DFT results

According to rev-vdW-DF2, the band of the umbrella of CH3 bonded to Si (3 modes per cell) at the reacting site after the step O-H* + SiMe3(NMe2) → O-SiMe3* + HNMe2 on α-quartz SiO2(10-10) with 7.6 vicinal silanols per nm² (1.3 nm² cell) (remark: such values missed their lab check in r2SCAN+rVV10; the product may have lower forms) has an intensity-weighted ⟨ν̃_harm⟩ of 1242 cm-1.